Computed values

Compound & System & Method & Remark & Relative energy (polar Pca2_1 film = 0) [meV per formula unit] \\
\hline
zinc-doped ZrO$_2$, antipolar orthorhombic phase (Pbca), 3.12% of cation sites doped, 1.56% of oxygen sites vacant as compensation & clamped to the polar phase's (111) plane at -2% biaxial strain, in its own lowest orientation, one quasi-random Zr31ZnO63 cell & DFT-LDA & not checked against measurements & -16.5 \\
P21/c phase of ZrO$_2$ & clamped to the polar phase's (011) plane at 0% biaxial strain, in its own lowest orientation & DFT (r2SCAN) & not checked against measurements & 49.4 \\